Simulation summary

According to r²SCAN + transition-state theory with r²SCAN vibrations, Pd2Si (P-62m) (0.2 at.% Pd-rich) (remark: this method missed its lab check on diffusion in compounds; the vibrations may not be converged with the k-points; may not be converged with the cell's size; the crystal distorts easily, so it may depend on the cell; may be far off, as the crystal is nearly unstable; a lower path may exist) has a log10 D_Pd (cm²/s) at 100 °C, ∥ c, net transport, not tracer of -14.4, a log10 D_Pd (cm²/s) at 300 °C, ∥ c, net transport, not tracer of -11.0, a log10 D_Pd (cm²/s) at 400 °C, ∥ c, net transport, not tracer of -10.0 and an Arrhenius pre-exponential term for net Pd transport diffusivity along [001], not tracer diffusivity of 2e-05 cm²/s.